PBE predicts that Be4Ni2N3 (P-3m1) has a modulus of rigidity (G) of 117 GPa and a Young's modulus of elasticity of 290 GPa. r2SCAN predicts that CaAu2O4 (calcium gold oxide) (I4_1/a, No. 88) has a modulus of rigidity (G) of 53 GPa and a Young's modulus of elasticity of 138 GPa. r2SCAN gives sodium hydride (P6_3/mmc, No. 194) a modulus of rigidity (G) of 9.8 GPa and a Young's modulus of elasticity of 25.2 GPa. r2SCAN gives TiRe3B2 (titanium rhenium boride) (Fmm2, No. 42) a modulus of rigidity (G) of 150 GPa and a Young's modulus of elasticity of 392 GPa. r2SCAN predicts that KBaTa2O6 (potassium barium tantalum oxide) (P4/mmm, No. 123) has a modulus of rigidity (G) of 117 GPa and a Young's modulus of elasticity of 295 GPa. r2SCAN+rVV10 predicts that Zn8(ClO4)(NO3)15 (R3, No. 146) has a modulus of rigidity (G) of 14 GPa and a Young's modulus of elasticity of 37 GPa. r2SCAN+rVV10 predicts that TlSeO3F (P-1, No. 2) has a modulus of rigidity (G) of 9 GPa and a Young's modulus of elasticity of 25 GPa. r2SCAN predicts that diniobium nitride (I4_1/amd, No. 141) has a modulus of rigidity (G) of 121.2 GPa and a Young's modulus of elasticity of 313 GPa. PBE gives the Ho-Au compound HoAu3 (Pmma, No. 51) a modulus of rigidity (G) of 24.6 GPa and a Young's modulus of elasticity of 68 GPa. r2SCAN gives LiTaO3 (R-3c) a modulus of rigidity (G) of 112 GPa and a Young's modulus of elasticity of 273 GPa. In the lab, LiTaO3 (R3c) shows a Young's modulus of 200 GPa (approximate value). In the lab, LiTaO3 (trigonal, R3c) shows a shear modulus of 92.02 GPa (298 K, Hill average of measured adiabatic single-crystal elastic constants). r2SCAN gives CoPd5P (cobalt palladium phosphide) (P4/mmm, No. 123) a modulus of rigidity (G) of 64 GPa and a Young's modulus of elasticity of 172 GPa. r2SCAN gives L10 titanium aluminide a modulus of rigidity (G) of 79 GPa and a Young's modulus of elasticity of 195 GPa. Measurements on TiAl (L1_0, P4/mmm) find a Young's modulus of 173 GPa (298 K). Measurements on TiAl (γ, P4/mmm) find a shear modulus of 75.7 GPa (298 K). r2SCAN predicts that HfVN (hafnium vanadium nitride) (P4/nmm, No. 129) has a modulus of rigidity (G) of 157.3 GPa and a Young's modulus of elasticity of 389 GPa. PBE gives TiBeSi (titanium beryllium silicide) (P6_3/mmc, No. 194) a modulus of rigidity (G) of 104 GPa and a Young's modulus of elasticity of 249 GPa. PBE predicts that IrCuB (Fdd2) has a modulus of rigidity (G) of 68 GPa and a Young's modulus of elasticity of 183 GPa. r2SCAN+rVV10 predicts that Ca3SbN (Pm-3m) has a modulus of rigidity (G) of 56 GPa and a Young's modulus of elasticity of 129 GPa. r2SCAN predicts that the Ti-Re-Pd-Al compound TiRePdAl (F-43m, No. 216) has a modulus of rigidity (G) of 106 GPa and a Young's modulus of elasticity of 271 GPa. r2SCAN+rVV10 gives Na2Mn3C9Cl8 (P-3m1) a modulus of rigidity (G) of 29 GPa and a Young's modulus of elasticity of 74 GPa. r2SCAN gives SmMnB2 (samarium manganese boride) (Pnma, No. 62) a modulus of rigidity (G) of 94.4 GPa and a Young's modulus of elasticity of 223 GPa. r2SCAN gives W6CoP2 (tungsten cobalt phosphide) (P-4m2, No. 115) a modulus of rigidity (G) of 142 GPa and a Young's modulus of elasticity of 366 GPa. r2SCAN gives zincblende aluminum arsenide a modulus of rigidity (G) of 45 GPa and a Young's modulus of elasticity of 113 GPa. Measurements on AlAs (F-43m) find a shear modulus of 44 GPa and a Young's modulus of 116 GPa. r2SCAN gives GdNiC2 (gadolinium nickel carbide) (Amm2, No. 38) a modulus of rigidity (G) of 100 GPa and a Young's modulus of elasticity of 249 GPa. r2SCAN predicts that SrHI (P4/nmm) has a modulus of rigidity (G) of 12 GPa and a Young's modulus of elasticity of 30 GPa. r2SCAN+U predicts that Rh2O3(II)-type iron(III) oxide (Pbcn, No. 60) has a modulus of rigidity (G) of 95.8 GPa and a Young's modulus of elasticity of 250 GPa. As measured, Fe2O3 (hematite, R-3c) has a shear modulus of 92.8 GPa (298 K) and a Young's modulus of 275 GPa. r2SCAN gives Y2Rh3Ir3B (yttrium rhodium iridium boride) (R3m, No. 160) a modulus of rigidity (G) of 103 GPa and a Young's modulus of elasticity of 267 GPa. r2SCAN+rVV10 gives silicon phosphide (P6_3/mmc, No. 194) a modulus of rigidity (G) of 30.1 GPa and a Young's modulus of elasticity of 72.7 GPa. r2SCAN predicts that MoCrB8 (P2/m) has a modulus of rigidity (G) of 257 GPa and a Young's modulus of elasticity of 579 GPa. r2SCAN predicts that the Gd-Zn compound GdZn3 (Pm-3m, No. 221) has a modulus of rigidity (G) of 33 GPa and a Young's modulus of elasticity of 85 GPa. r2SCAN predicts that GdNiSi (Pnma) has a modulus of rigidity (G) of 59 GPa and a Young's modulus of elasticity of 149 GPa. r2SCAN+rVV10 gives LiHo(CN2)2 (C2/m, No. 12) a modulus of rigidity (G) of 28.1 GPa and a Young's modulus of elasticity of 74.9 GPa. PBE gives HoV2B6 (holmium vanadium boride) (P6/mmm, No. 191) a modulus of rigidity (G) of 221.9 GPa and a Young's modulus of elasticity of 507 GPa. PBE gives CaRu4B4 (calcium ruthenium boride) (P4_2/n, No. 86) a modulus of rigidity (G) of 81 GPa and a Young's modulus of elasticity of 216 GPa.